Calculated properties

According to r²SCAN, a Si dangling bond (backed by two Si and one Ge, a centre of the Pb family) with N in place of the Si near the interface of SiO2 layer on Si0.5Ge0.5(001) strained to match silicon in-plane (0.9 Å into the Si0.5Ge0.5 from interface 1) (remark: one site in one model; not checked against measurements) has a passivation reaction energy (negative if exothermic) exchanging atoms with N2 molecules and Si (Fermi level at mid-gap of Si0.5Ge0.5) of -1.57 eV.

At the HISS level, a Si dangling bond (backed by three Si, a centre of the Pb family) with N in place of the Si near the interface of Si2N2O on Si(001) (0.9 Å into the Si from interface 1) (remark: one site in one model; not checked against measurements) shows a passivation reaction energy (negative if exothermic) exchanging atoms with N2 molecules and Si (Fermi level at mid-gap of Si) of 0.79 eV.